Computed values

Cu₄GeHg₂S₈Si in Pm, No. 6, +1% uniaxial strain along [100], other dimensions held by r²SCAN => lowest optical phonon at the zone centre (negative if imaginary) 33.60 cm⁻¹
MgZnS2 in I-42d, +3% uniaxial strain along [110] by GGA-PBEsol => lowest optical phonon at the zone centre (negative if imaginary) 99.20 cm⁻¹
AcCsSe₂ in P6₃/mmc, No. 194, +1.6% biaxial strain in the (11-20) plane, other dimensions held by GGA-PBEsol => lowest optical phonon at the zone centre (negative if imaginary) 23.14 cm⁻¹, mean electronic relative permittivity 5.024, long-wavelength refractive index (mean over directions) 2.241
NiRh₅ in P4/mmm, No. 123, +1% uniaxial strain along [001] by GGA-PBEsol => lowest optical phonon at the zone centre (negative if imaginary) 98.19 cm⁻¹
TiWPtAl3 in Amm2, -2% uniaxial strain along [010] by GGA-PBEsol => lowest optical phonon at the zone centre (negative if imaginary) 109.5 cm⁻¹
SiTa₂ in I4/mcm, No. 140, +1.2% biaxial strain in the (110) plane by PET-OMAD-S (machine-learned potential) => lowest optical phonon at the zone centre (negative if imaginary) 90.55 cm⁻¹
AuInPd₂ in P4/mmm, No. 123 by GGA-PBEsol => lowest optical phonon at the zone centre (negative if imaginary) 108.9 cm⁻¹
Bi₂Ga₄PSb in R3m, No. 160 by GGA-PBEsol => lowest optical phonon at the zone centre (negative if imaginary) 26.67 cm⁻¹
AgAuInPd in I-4m2, No. 119 by GGA-PBEsol => lowest optical phonon at the zone centre (negative if imaginary) 90.19 cm⁻¹
AlAsGaP in R3m, No. 160 by GGA-PBEsol => lowest optical phonon at the zone centre (negative if imaginary) 71.58 cm⁻¹, mean lattice thermal conductivity at 300 K 40.95 W/(m K), lattice thermal conductivity across the c axis at 300 K 42.49 W/(m K), lattice thermal conductivity along the c axis at 300 K 37.88 W/(m K), mean lattice thermal conductivity at 300 K with a single isotope of each element 41.89 W/(m K)
CuF₂Li₄N in Immm, No. 71 by GGA-PBEsol => lowest optical phonon at the zone centre (negative if imaginary) -140.4 cm⁻¹
AlGaIn₄N₆ in Pm, No. 6 by r²SCAN => lowest optical phonon at the zone centre (negative if imaginary) 79.08 cm⁻¹
AlCuO₆Sn₂ in R3, No. 146, at 8 GPa by rigid-ion Morse (force field) => lowest optical phonon at the zone centre (negative if imaginary) 106.3 cm⁻¹
Pd₃Sn in Pmmn, No. 59, on the lattice of Cu3Sn by GGA-PBEsol => lowest optical phonon at the zone centre (negative if imaginary) 94.20 cm⁻¹
WZnAl2 in I-4m2, +2% biaxial strain in the (001) plane, other dimensions held by PET-OMat-S (machine-learned potential) => lowest optical phonon at the zone centre (negative if imaginary) 127.2 cm⁻¹
Be₂N₃P in Cmc2₁, No. 36 by r2SCAN+D3(BJ)-ATM => lowest optical phonon at the zone centre (negative if imaginary) 332.4 cm⁻¹, mean electronic relative permittivity 4.342, long-wavelength refractive index (mean over directions) 2.084
TiNiIrAl in F-43m, at 8 GPa by GGA-PBEsol => lowest optical phonon at the zone centre (negative if imaginary) 140.4 cm⁻¹
CaHfLa₂O₆ in R3, No. 146 by GGA-PBEsol => lowest optical phonon at the zone centre (negative if imaginary) 110.4 cm⁻¹, mean electronic relative permittivity 4.521, long-wavelength refractive index (mean over directions) 2.126, birefringence (extraordinary less ordinary index) -0.061
NbSi₂ in Cmcm, No. 63 by HSE => lowest optical phonon at the zone centre (negative if imaginary) 106.9 cm⁻¹
ordered Hg₀.₅Zn₀.₅Se in I-42d, No. 122 by Stillinger-Weber (force field) => lowest optical phonon at the zone centre (negative if imaginary) 73.23 cm⁻¹
C₂N₂Ti₃V in P4mm, No. 99 by GGA-PBEsol => lowest optical phonon at the zone centre (negative if imaginary) 195.0 cm⁻¹, electrons' mean free path at 300 K 3.212 nm
AlAu in P-6m2, No. 187 by HSE12s => lowest optical phonon at the zone centre (negative if imaginary) 186.1 cm⁻¹
Ru₃Ti in P6₃/mmc, No. 194 by GGA-PBEsol => lowest optical phonon at the zone centre (negative if imaginary) 103.7 cm⁻¹, resistivity from phonons at 300 K (in the basal plane) 49.02 μΩ cm, resistivity from phonons at 300 K (along c) 27.18 μΩ cm, electron-phonon coupling constant λ 0.962, electrons' mean free path at 300 K 2.138 nm
YTlSTe in R3m by r²SCAN => lowest optical phonon at the zone centre (negative if imaginary) 45.73 cm⁻¹, mean lattice thermal conductivity at 300 K 1.319 W/(m K), lattice thermal conductivity across the c axis at 300 K 1.593 W/(m K), mean lattice thermal conductivity at 300 K with a single isotope of each element 1.323 W/(m K)
Ge₅Se₅SnTe in P3m1, No. 156, at 0.5 GPa by PET-OMAD-S (machine-learned potential) => lowest optical phonon at the zone centre (negative if imaginary) 34.56 cm⁻¹
Ga₄GeSb₂Se in I-42m, No. 121 by SevenNet-0 (machine-learned potential) => lowest optical phonon at the zone centre (negative if imaginary) 61.83 cm⁻¹
AgRbS₂Zn in C2/c, No. 15, on the lattice of RbNaZnS2 by r²SCAN => lowest optical phonon at the zone centre (negative if imaginary) 23.41 cm⁻¹, mean electronic relative permittivity 5.094, long-wavelength refractive index (mean over directions) 2.257
ClN₃ in Cmc2₁, No. 36, at 4 GPa by r2SCAN+D3(BJ) => lowest optical phonon at the zone centre (negative if imaginary) 93.49 cm⁻¹
Ca2Os2Ge2C in C2/m, +1.2% shear strain between [010] and [001] by r²SCAN => lowest optical phonon at the zone centre (negative if imaginary) 104.8 cm⁻¹
Co₂MgP₂ in I4/mmm, No. 139 by GGA-PBEsol => lowest optical phonon at the zone centre (negative if imaginary) 182.4 cm⁻¹
LiCa2AgBr6 in R3, +4.5% uniaxial strain along [1-100], other dimensions held by HSE => lowest optical phonon at the zone centre (negative if imaginary) 22.12 cm⁻¹
BeCdO₂ in P-4m2, No. 115 by GGA-PBEsol => lowest optical phonon at the zone centre (negative if imaginary) 161.4 cm⁻¹